According to PBEsol on r2SCAN+rVV10 geometries, a free-standing (110) film of 4 cation layers cut from rutile (P42/mnm) GeO2 (at -2% biaxial strain, bare) (remark: not checked against measurements) has a surface energy per unit area (mean of both faces, relative to the equally strained crystal) of 0.95 J/m², an energy relative to the bulk rutile (P42/mnm) phase without strain of 324.6 meV per cation, an energy of the equally strained crystal that it was cut from relative to the bulk rutile (P42/mnm) phase without strain of 68.3 meV per cation and an abs. face-to-face vacuum-level offset of 0.00 eV.
At the transition-state theory on RPBE//r2SCAN+rVV10 level, the reaction BH3(g) + Cl* → BH2* + HCl(g) (exchange with a surface group; the two bonds swap partners) at a surface Ge atom next to Si on Cl-passivated Si(001)-2×1 (2.36 nm² cell) (remark: not checked against measurements) shows a decadic logarithm of the rate of passage over the barrier (s⁻¹ per empty site) starting from gas at 1 Torr and 400 °C of -13.3, a decadic logarithm of the rate of passage over the barrier (s⁻¹ per empty site) starting from gas at 1 Torr and 600 °C of -9.6, a decadic logarithm of the rate of passage over the barrier (s⁻¹ per empty site) starting from gas at 1 Torr and 800 °C of -7.2 and a decadic logarithm of the rate of passage over the barrier (s⁻¹ per empty site) starting from gas at 1 Torr and 1000 °C of -5.5.
At the ωB97X-D3(BJ) level, gaseous Zr(O)H (name: hydridooxozirconium) shows a Hirshfeld charge of the zirconium atom of 0.65 e, a Hirshfeld charge of the oxygen atom of -0.46 e, a Hirshfeld charge of the hydrogen atom of -0.19 e, a Hirshfeld spin density on Zr of 1.00, a Hirshfeld spin density on O of 0.00 and a Hirshfeld spin density on H of 0.01.
At the rev-vdW-DF2 level, Ni(CH2CHCH2)Cp adsorbed on Al/Ni-terminated NiAl(110) precovered with 3.2 I per nm² (0.94 nm² cell) shows a sum of net atomic Bader charges over the adsorbate of 0.01 e, a ΔΦ_ads of -0.45 eV and a highest harmonic vibrational frequency of the adsorbate of 3143 1/cm.
According to r2SCAN-D4//ωB97X-D3(BJ), the reactant complex of the gas-phase reaction Ru(C2H5)Cp(CO)2 + Si(OH)(NH2)3 → Ru(OSi(NH2)3)(C2H5)(CO)2 + CpH (singlet; second reactant: a molecular model of a silanol on nitride; surface modeled: silicon nitride) (remark: not checked against measurements) has an enthalpy relative to the separated reactants at 298 K of -26.2 kJ/mol.
According to optB88-vdW//rev-vdW-DF2, the Ir(PF₃)* → Ir* + PF₃* step on aluminum/iridium-terminated IrAl(110) (remark: the same calculation in rev-vdW-DF2 missed its lab check; no saddle, as the path falls straight to the products) has an activation energy along the proposed path, from the adsorbed reactant of 1.12 eV.
At the r2SCAN ΔSCF level, an In atom (with a share of the trapped electrons; neighbours O at 2.20, 2.21, 2.31, 2.34 and 2.39 Å; nearest metal Zn at 2.95 Å; 2.98 Å from the defect) at interstitial H (charge -1; as a hydroxyl; nearest metals Zn at 2.4 Å, Zn at 2.4 Å, Zn at 2.5 Å, Ga at 2.8 Å and In at 3.0 Å) in amorphous In-Ga-Zn-O (In:Ga:Zn = 1:1:2) (remark: not checked against measurements; a learned potential made the glass; it may ionize in a larger cell; metals trap two of the electrons, and in HSE06 such forms are almost never as stable as charge +1; without the cell's charged background, about 0.2 eV higher per unit of positive charge) shows an In 3d core-level binding energy shift relative to the In average in the defect-free film of -0.27 eV.
At the r2SCAN+rVV10 level, a surface O atom (bonded to H and Si, and to Hf of the adsorbate; level with the adsorbate-free surface's top heavy atom) beside the adsorbed product of the step O-Hf(NEtMe)3* + NH3 → O-Hf(NH2)(NEtMe)2* + HNEtMe (earlier: Hf(NEtMe)4 binds at O-H and loses NEtMe as HNEtMe) on OH-terminated α-cristobalite SiO₂(101) bearing 4.9 single Si–OH groups per square nanometer (coverage 0.61 per nm²) (remark: the product may have lower forms) shows a r(O-H) of 0.97 Å, a r(O-Si) of 1.65 Å and an interatomic distance of the O-Hf bond (substrate to adsorbate) of 2.53 Å.
At the optB88-vdW//rev-vdW-DF2 level, Rh(CH₂CHCH₂)* + H* → Rh* + CH₃CHCH₂* on Rh(211) (remark: the same calculation in rev-vdW-DF2 missed its lab check) shows an activation energy E_a (reference: reactants adsorbed separately) of 0.64 eV.
According to transition-state theory on ωB97M-V//r2SCAN+rVV10, the reaction N-H* + Hf(NEtMe)4 → N-Hf(NEtMe)3* + HNEtMe (Hf(NEtMe)4 = tetrakis(ethylmethylamido)hafnium) at a full inhibitor layer of acetic acid (bound by AcOH + NH2* → C2H3O2* + NH3; 4.3 per nm²), less one molecule per cell, on amorphous Si3N4 with 4.3 NH2 and 4.3 NH per nm² (1.16 nm² cell, gas at 10 Pa) (remark: not checked against measurements; its edge-sharing tetrahedra may be unusually reactive; one patch of a glass that a learned potential made; the slab has a lower form; with estimated vibrations) has a lg(k_rev/s⁻¹), T = 250 °C of 9.0 and a base-10 logarithm of the reactive sticking coefficient, 250 °C of -9.9.
At the LDA level, wurtzite GaN with Mg on 4.17% of the cation sites and Ge on 4.17% of the cation sites (stress-free, one quasi-random Ga44Mg2Ge2N48 cell) (remark: not checked against measurements) shows an ε_⊥^S (static, E ⊥ c) of 9.72 and a clamped static relative permittivity along the c axis of 10.71.
At the r2SCAN+rVV10//rev-vdW-DF2 level, the reaction Hf(Cp)* → Hf* + (Cp)* on Hf/N-terminated HfN(100) (remark: this method puts whole depositions too far uphill; the program warned about an electronic state) shows a ΔE_rxn (species adsorbed separately) of 1.10 eV.
At the B2GP-PLYP-D3(BJ)//ωB97X-D3(BJ) level, gaseous Ta(OH)2⁻ (triplet, anion of: dihydroxotantalum) (remark: the singlet is spin-contaminated, so the true gap is probably about twice this; spin-contaminated) shows a relative electronic energy of the singlet (triplet = 0) of 0.21 eV.
According to r2SCAN with HSE06 band edges, F at the N position (FN) in BN (boron nitride) [#216] (in the growth that favours it most, with chemical potentials relative to the elements of -4 eV for F and -2.63 eV for N) (remark: not checked against measurements) has a formation energy in the +2 charge state with the Fermi level at the valence band maximum of -0.93 eV, a formation energy in the +1 charge state with the Fermi level at the valence band maximum of 3.04 eV, a formation energy in the 0 charge state with the Fermi level at the valence band maximum of 7.94 eV and a formation energy (E_F = E_g/2) of 4.86 eV.
At the HSE06 level, polar orthorhombic (Pca21) ZrO2 with Si on 6.25% of the cation sites and uncompensated vacancies on 3.12% of the O sites (stress-free, one quasi-random Zr30Si2O62 cell, single domain, axis 1 the long one and 3 along the polarization as counted from fluorite) (remark: not checked against measurements) shows an elastic constant C11 of 303 GPa, an elastic constant C22 of 378 GPa, an elastic constant C33 of 382 GPa, an elastic constant C23 of 130 GPa, an elastic constant C13 of 93 GPa and an elastic constant C12 of 117 GPa.
According to transition-state theory on rev-vdW-DF2//r2SCAN+rVV10, the reaction Ru(EtCp)(dmpd) → C14H19Ru* + H* (by C-H scission; Ru(EtCp)(dmpd) = (2,4-dimethylpentadienyl)(ethylcyclopentadienyl)ruthenium) at a full inhibitor layer of 3-hexyne (bound by hexyne → C6H9* + ½ H2; 3.2 per nm²), less one molecule per cell, on clean (0001) facet of Ru (1.57 nm² cell, gas at 10 Pa) (remark: not checked against measurements; an unconfirmed saddle; with estimated vibrations) has an Arrhenius activation energy E_a with the adsorbed state as initial state, T = 250 °C of 1.24 eV, a log10[k(250 °C)/s⁻¹] for the adsorbed precursor state reacting of 2.1, a lg(k_rev/s⁻¹), T = 250 °C of 8.5 and a base-10 logarithm of the reactive sticking coefficient, 250 °C of -12.7.